First-principles data

We ran DFT-PBE on orthorhombic Fe4Co3Pt (space group Cmmm) (+1% uniaxial strain parallel to [010]) and found that its longest Co bond length in the first coordination shell is 2.494 Å and its strain averaged over the two transverse directions is -0.465 %.
We ran DFT-PBEsol on monoclinic ordered Ga0.125Al0.875P (space group Pm) and found that its total (electronic + ionic) dielectric constant is 10.9.
When tetragonal CdSn3O4 (space group P4mm) (at the lattice parameters of MgSn3O4) is calculated with rev-vdW-DF2, the theoretical electronic band gap is 0.24 eV.
We ran DFT-PBEsol on hexagonal NbMoN2 (space group P-6m2) and found that its DOS near E_F (about ±0.2 eV) is 0.435 states/eV per atom, its average Fermi velocity is 4.973 10⁵ m/s, its Hill shear modulus is 196.9 GPa, its Hill-averaged Young's modulus is 498.8 GPa, its c11 is 612.5 GPa and its c12 is 190.4 GPa.
We ran DFT-PBEsol on trigonal In3P2As (space group P-3m1) and found that its mean atomic volume is 21.1 Å³/atom.
When orthorhombic HfVTi2O8 (space group Cmmm) is calculated with SevenNet-l3i5 (machine-learned potential), the mean atomic volume is 11.1 Å³/atom.
When hexagonal Zr2CTl (space group P63/mmc) (at the lattice parameters of Zr2CSn) is calculated with SevenNet-0 (machine-learned potential), the B_0 is 126 GPa.
When monoclinic Na4Ag2Fe3O6 (space group C2/c) is calculated with DFT (r2SCAN), the total magnetic moment per atom is 0.00 Bohr magnetons per atom.
We ran DFT-PBEsol on GeSi2 (space group P-3m1) (+1.2% uniaxial strain along [1-100]) and found that its frequency of the lowest Γ-point optical mode (negative values denote imaginary frequencies) is 70.46 1/cm.
We ran vdW-DF-cx on In3AlGa2P6 (space group P31m) and found that its m_h* (harmonic average over directions) is 0.243 m0.
We ran DFT-PBE on β-Mn3Al9Si and found that its total magnetic moment per atom is 0.00 Bohr magnetons per atom.
When orthorhombic YVO3 (space group Imma) is calculated with DFT-PBEsol, the unit-cell parameter a is 5.362 Å, the b-axis lattice constant is 7.682 Å, the lattice constant c is 5.360 Å, the D_calc is 5.651 g/cc, the mean NN distance is 2.019 Å and the shortest O–X distance (X in the first shell) is 1.960 Å.
We ran EAM (force field) on monoclinic NiAl5 (space group C2/m) and found that its mean atomic volume is 14.7 Å³/atom.
We ran DFT-PBEsol on NbMoO5 (space group Amm2) (-1.5% biaxial strain in the (001) plane) and found that its longest Nb bond length in the first coordination shell is 2.003 Å and its ε_⊥ (normal to the (001) plane) is 1.616 %.
When KLiNb2O6 (space group R32) (at 3 GPa) is calculated with HSE06@PBE, the theoretical direct gap E_g,dir is 3.903 eV.
We ran DFT-PBEsol on spinel GeFe2O4 (+1.5% isotropic strain within the (111) plane) (remark: doubtful) and found that its average in-plane stress (tensile positive) is 3.123 GPa.
We ran MACE-MPA-0 (machine-learned potential) on tetragonal SrMgTi2O6 (space group I4mm) and found that its mean atomic volume is 13.8 Å³/atom.
When tetragonal LaAgOSe (space group I41md) (external pressure of 2 GPa) is calculated with PET-MAD-S 1.6+D3(BJ) (machine-learned potential), the mean atomic volume is 19.4 Å³/atom.
We ran SevenNet-l3i5 (machine-learned potential) on monoclinic Pb2CGe (space group Cm) and found that its Hill shear modulus is 13.86 GPa and its Hill-averaged Young's modulus is 37.72 GPa.
We ran DFT-PBEsol on hexagonal ScCuSi (space group P-62m) (remark: doubtful: it includes the strain energy of another functional's geometry) and found that its enthalpy of formation is -0.72 eV/atom.
When orthorhombic TiNbGe4 (space group F222) (external pressure of 20 GPa) is calculated with DFT (r2SCAN), the theoretical electronic band gap is 0.00 eV.
Experiment gives unstrained HfO2 (monoclinic, P21/c) a highest zone-centre phonon of 774 cm⁻¹ (highest Raman-active mode, Raman spectroscopy). We ran DFT-PBEsol on tetragonal hafnia (HfO2) (space group P42/nmc) (-0.5% isotropic strain within the (001) plane) (remark: without LO-TO splitting) and found that its highest-frequency Γ mode without LO–TO splitting is 685 1/cm.
As measured, unstrained Nb2O5 (orthorhombic, Pbam) has a band gap of 3.5 eV. We ran HSE06@PBE on R-niobium(V) oxide (-1% isotropic strain within the (001) plane) (remark: doubtful: the result may owe much to the strain of another method's geometry) and found that its theoretical direct gap E_g,dir is 5.094 eV.
We ran DFT-PBE on orthorhombic magnesium antimonate (MgSb2O6) (space group Cmmm) (remark: doubtful: the gap is so narrow that the bands may be inverted) and found that its m_h* (harmonic average over directions) is 2.753 m0.
We ran DFT-PBEsol on rhombohedral MgCu2Zn3O6 (space group R3) and found that its DOS near E_F (about ±0.4 eV) is 0.357 states/eV per atom, its near-E_F spin polarization is -88.72 % and its largest local magnetic moment (spin contribution) is 0.577 Bohr magnetons.
When trigonal ordered GeS1.75Se0.25 (space group P3m1) is calculated with hybrid DFT (HSE06) (remark: doubtful: the step to a band edge, which was taken from another method's bands, may not hold here), the theoretical electronic band gap is 0.29 eV.
We ran DFT-PBEsol on Cs2AuGaCl6 (space group Fm-3m) and found that its mean atomic volume is 26.2 Å³/atom.
We ran MACE-MPA-0 (machine-learned potential) on FeAl (space group Pm-3m) (-1% biaxial strain in the (110) plane) and found that its energy difference ΔE with respect to the unstrained lattice is 2.569 meV/atom and its average in-plane stress (tensile positive) is -3.666 GPa.
When LaYAl2O6 (space group R32) is calculated with DFT-PBE, the theoretical electronic band gap is 4.54 eV.
We ran DFT (LDA) on CsRbClI (space group P4mm) (-3.6% biaxial strain in the (001) plane) and found that its theoretical direct gap E_g,dir is 3.761 eV.
When In2Al2SbAs3 (space group Pm) is calculated with HSE06@PBE, the theoretical electronic band gap is 1.15 eV.
When monoclinic ZrMo5N6 (space group C2/m) (+0.8% isotropic strain within the (001) plane) is calculated with DFT (r2SCAN), the unit-cell parameter a is 15.11 Å, the b-axis lattice constant is 2.927 Å, the lattice constant c is 5.698 Å, the D_calc is 8.637 g/cc, the mean NN distance is 2.169 Å and the shortest N–X distance (X in the first shell) is 2.148 Å.